Calculations on gaseous SiMe2(OEt)2⁺ (doublet, cation of: diethoxydimethylsilane) with ωB97X-D3(BJ) yield a highest Hirshfeld spin population on one methyl ligand of 0.61 and a Hirshfeld spin population on each ethoxo ligand of 0.08. With ωB97X-D3(BJ), we obtain for gaseous GeMe3(NCO)⁺ (doublet, cation of: (isocyanato)trimethylgermane) a highest Hirshfeld spin population on one methyl ligand of 0.65 and a Hirshfeld spin population on the isocyanato ligand of 0.12. Calculations on gaseous GeMe3(vinyl)⁺ (doublet, cation of: trimethyl(vinyl)germane) with ωB97X-D3(BJ) yield a highest Hirshfeld spin population on one methyl ligand of 0.15 and a Hirshfeld spin population on the vinyl ligand of 0.76. Calculations on gaseous SiMe3(OH)⁺ (doublet, cation of: hydroxytrimethylsilane) with ωB97X-D3(BJ) yield a highest Hirshfeld spin population on one methyl ligand of 0.67 and a Hirshfeld spin population on the hydroxo ligand of 0.07. With ωB97X-D3(BJ), we obtain for gaseous GeMe2(OMe) (name: methoxodimethylgermanium) a highest Hirshfeld spin population on one methyl ligand of 0.11 and a Hirshfeld spin population on the methoxo ligand of 0.11. With ωB97X-D3(BJ), we obtain for gaseous AlMe3(AsH3)⁺ (doublet, cation of: (arsine)trimethylaluminium) a highest Hirshfeld spin population on one methyl ligand of 0.76 and a Hirshfeld spin population on the arsine ligand of 0.01. Calculations on gaseous GeMe3(CH2Ph)⁺ (doublet, cation of: (benzyl)trimethylgermane) with ωB97X-D3(BJ) yield a highest Hirshfeld spin population on one methyl ligand of 0.04 and a Hirshfeld spin population on the benzyl ligand of 0.83. Calculations on gaseous SnMe3(OAc)⁺ (doublet, cation of: (acetato)trimethyltin) with ωB97X-D3(BJ) yield a highest Hirshfeld spin population on one methyl ligand of 0.77 and a Hirshfeld spin population on the acetato ligand of 0.03. Calculations on gaseous AlMe2(OAc)⁺ (doublet, cation of: (acetato)dimethylaluminium) with ωB97X-D3(BJ) yield a highest Hirshfeld spin population on one methyl ligand of 0.72 and a Hirshfeld spin population on the acetato ligand of 0.01. Calculations on gaseous InMe3(NHMe2)⁺ (doublet, cation of: (dimethylamine)trimethylindium) with ωB97X-D3(BJ) yield a highest Hirshfeld spin population on one methyl ligand of 0.80 and a Hirshfeld spin population on the dimethylamine ligand of 0.01. Calculations on gaseous AlMe2(OSiMe3)⁺ (doublet, cation of: dimethyl(trimethylsiloxo)aluminium) with ωB97X-D3(BJ) yield a highest Hirshfeld spin population on one methyl ligand of 0.70 and a Hirshfeld spin population on the trimethylsiloxo ligand of 0.04. Calculations on gaseous GeMe3Br⁺ (doublet, cation of: bromotrimethylgermane) with ωB97X-D3(BJ) yield a highest Hirshfeld spin population on one methyl ligand of 0.63 and a Hirshfeld spin population on the Br atom of 0.14. Calculations on gaseous AlMe3(CO)⁺ (doublet, cation of: carbonyltrimethylaluminium) with ωB97X-D3(BJ) yield a highest Hirshfeld spin population on one methyl ligand of 0.75 and a Hirshfeld spin population on the carbonyl ligand of 0.01. Calculations on gaseous GaMe2(NCO)⁺ (doublet, cation of: (isocyanato)dimethylgallium) with ωB97X-D3(BJ) yield a highest Hirshfeld spin population on one methyl ligand of 0.67 and a Hirshfeld spin population on the isocyanato ligand of 0.09. Calculations on gaseous ZnMe2(py)⁺ (doublet, cation of: dimethyl(pyridine)zinc) with ωB97X-D3(BJ) yield a highest Hirshfeld spin population on one methyl ligand of 0.69 and a Hirshfeld spin population on the pyridine ligand of 0.01. Calculations on gaseous SnMe2Cl2⁺ (doublet, cation of: dichlorodimethyltin) with ωB97X-D3(BJ) yield a highest Hirshfeld spin population on one methyl ligand of 0.67 and a Hirshfeld spin population on each Cl atom of 0.06.